First-principles data

crystal & case & functional & result \\
\hline
transition state of the gas-phase protolysis Ru(C2H5)Cp(CO)2 + PH3 → Ru(C2H5)(PH2)(CO)2 + CpH & singlet path & ωB97X-D3(BJ) & r_H–C (forming bond) 1.35 Å; BO_Mayer(H–C) of the forming bond 0.49 \\
activated complex in the gas-phase protolytic reaction between BF$_2$CH$_3$ and HF that yields BF$_3$ and CH$_4$ & singlet path & ωB97X-D3(BJ) & r_H–C (forming bond) 1.40 Å; BO_Mayer(H–C) of the forming bond 0.38 \\
activated complex in the gas-phase protolytic reaction between Si(CH$_3$)$_4$ and HBr that yields SiBr(CH$_3$)$_3$ and CH$_4$ & singlet path & ωB97X-D3(BJ) & r_H–C (forming bond) 1.20 Å; BO_Mayer(H–C) of the forming bond 0.59 \\
pre-reaction complex of the gas-phase protolysis In(CH$_3$)$_2$Cl + HCl → In(CH$_3$)Cl$_2$ + CH$_4$ & singlet & ωB97X-D3(BJ) & r(H–C) for the bond made in the reaction 3.85 Å; hydrogen-carbon bond order from Mayer analysis for the bond that the reaction forms 0.00 \\
transition state of the gas-phase protolysis Ir(cod)Cp + CH3OH → Ir(CH3O)(cod) + CpH & singlet path; cod: 1,5-cyclooctadiene & ωB97X-D3(BJ) & r_H–C (forming bond) 1.28 Å; BO_Mayer(H–C) of the forming bond 0.61 \\
product complex of the gas-phase protolysis Rh(EtCp)(cod) + N2H4 → Rh(NH2NH)(cod) + EtCpH & singlet; EtCpH: 1-ethylcyclopentadiene, cod: 1,5-cyclooctadiene & ωB97X-D3(BJ) & r(H–C) for the bond made in the reaction 1.10 Å; hydrogen-carbon bond order from Mayer analysis for the bond that the reaction forms 0.90 \\
activated complex in the gas-phase protolytic reaction between Al(C$_2$H$_5$)$_2$F and HF that yields Al(C$_2$H$_5$)F$_2$ and C$_2$H$_6$ & singlet path & ωB97X-D3(BJ) & r_H–C (forming bond) 1.66 Å; BO_Mayer(H–C) of the forming bond 0.22 \\
activated complex in the gas-phase protolytic reaction between Mo(CH$_2$CHCH$_2$)$_4$ and N$_2$H$_4$ that yields Mo(CH$_2$CHCH$_2$)$_3$(NH$_2$NH) and CH$_3$CHCH$_2$ & singlet path & ωB97X-D3(BJ) & r_H–C (forming bond) 1.31 Å; BO_Mayer(H–C) of the forming bond 0.67 \\
product complex of the gas-phase protolysis Cu(P(CH3)3)Cp + N2H4 → Cu(P(CH3)3)(NH2NH) + CpH & singlet & ωB97X-D3(BJ) & r(H–C) for the bond made in the reaction 1.10 Å; hydrogen-carbon bond order from Mayer analysis for the bond that the reaction forms 0.91 \\
transition state of the gas-phase protolysis Ti(CH3)2Cp2 + HI → Ti(CH3)2CpI + CpH & singlet path, step 2 of 2 & ωB97X-D3(BJ) & r(H–C) for the bond made in the reaction 1.13 Å; hydrogen-carbon bond order from Mayer analysis for the bond that the reaction forms 0.77 \\
transition state of the gas-phase protolysis Pt(CH3)3Cp + HI → Pt(CH3)2CpI + CH4 & singlet path, step 1 of 2 & ωB97X-D3(BJ) & r(H–C) for the bond made in the reaction 1.37 Å; hydrogen-carbon bond order from Mayer analysis for the bond that the reaction forms 0.41 \\
transition state of the gas-phase protolysis MgCp2 + HCOOH → Mg(HCOO)Cp + CpH & singlet path & ωB97X-D3(BJ) & r_H–C (forming bond) 1.37 Å; BO_Mayer(H–C) of the forming bond 0.47 \\
the gas-phase protolysis BI2CH3 + HI → BI3 + CH4 & - & ωB97X-D3(BJ) & H-C distance (new bond, second product) 1.10 Å; Mayer bond order of the new H-C bond in the second product 1.00 \\
the reactant complex of the gas-phase protolysis Ga(CH3)2(OH) + H2O → Ga(CH3)(OH)2 + CH4 & singlet & ωB97X-D3(BJ) & r(H–C) for the bond made in the reaction 3.11 Å; hydrogen-carbon bond order from Mayer analysis for the bond that the reaction forms 0.00 \\
intermediate of the gas-phase protolysis Pt(CH3)2CpI + HI → Pt(CH3)CpI2 + CH4 & singlet, whose only reacting bonds are the old Pt-C and the new H-C & ωB97X-D3(BJ) & r(H–C) for the bond made in the reaction 1.15 Å; hydrogen-carbon bond order from Mayer analysis for the bond that the reaction forms 0.72 \\
the transition state of the gas-phase protolysis W(CH3)6 + HCl → W(CH3)5Cl + CH4 & singlet path & ωB97X-D3(BJ) & r_H–C (forming bond) 1.64 Å; BO_Mayer(H–C) of the forming bond 0.18 \\